Calculations on tetragonal Sn₂Co₂Ba (I4/mmm) with PET-OMat-S (machine-learned potential) yield a G_VRH of 23.69 GPa, an isotropic Young's modulus in the Voigt–Reuss–Hill (VRH) scheme of 61.86 GPa, an elastic stiffness constant C11 of 101.2 GPa, an elastic stiffness constant C12 of 30.92 GPa, an elastic stiffness constant C13 of 42.43 GPa and an elastic stiffness constant C33 of 57.53 GPa.